r2SCAN+D3(BJ) predicts that TaWS2Se2 (space group P3m1, trigonal) has a density of 8.137 g/cm^3, an average nearest-neighbor distance of 2.488 Å, a unit cell dimension a of 3.308 Å, a cell parameter along the c axis of 25.28 Å and a mean distance d_avg of the 6 nearest atoms from the Ta site of 2.537 Å.
PBE+D3(BJ) predicts that GaSBr (space group Pmmn, orthorhombic) (-1.2% [010] uniaxial strain) has a static dielectric constant of 34.5.